Nb4W2CoAg in R-3m, on the lattice of Nb4W2CoCu by DFT (r2SCAN) -> average nearest-neighbour interatomic distance 2.694 Å, ⟨d⟩ from the Ag site to its 8 NNs 2.795 Å
Ag3GeF7 in R3m, on the lattice of Ag3TiF7 by DFT (r2SCAN) -> average nearest-neighbour interatomic distance 2.039 Å, ⟨d⟩ from the Ge site to its 7 NNs 1.906 Å
Cr6InSi in Pm-3, no. 200, +2% biaxial strain in the (001) plane, other dimensions held by DFT (r2SCAN) -> average nearest-neighbour interatomic distance 2.116 Å, shortest Si–neighbor distance in the first coordination shell 2.523 Å, distance from silicon to the furthest atom in its first coordination sphere 2.559 Å
ordered ZrTaSi0.25Ge0.75 in Pm, no. 6, on the lattice of Zr4Mo4SiGe3 by DFT (r2SCAN) -> average nearest-neighbour interatomic distance 2.637 Å, ⟨d⟩ from the Ta site to its 6 NNs 2.668 Å
SnSe2 in Fd-3m, no. 227, on the lattice of SnS2 by DFT (r2SCAN) -> average nearest-neighbour interatomic distance 2.662 Å, ⟨d⟩ from the Se site to its 3 NNs 2.662 Å
PtCuF4 in Immm by DFT-PBEsol -> average nearest-neighbour interatomic distance 1.959 Å, cell parameter a 2.846 Å, cell parameter along the b axis 7.017 Å, c lattice constant 7.814 Å, ⟨d⟩ from the Cu site to its 6 NNs 2.036 Å
WV3S2Se6 in P3m1, no. 156, on the lattice of WMo3S2Se6 by r²SCAN+rVV10 -> average nearest-neighbour interatomic distance 2.456 Å, ⟨d⟩ from the V site to its 6 NNs 2.447 Å
CsLiZnF6 in P-31c, no. 163, on the lattice of CsLiHgF6 by DFT (r2SCAN) -> average nearest-neighbour interatomic distance 2.059 Å, ⟨d⟩ from the Zn site to its 6 NNs 1.915 Å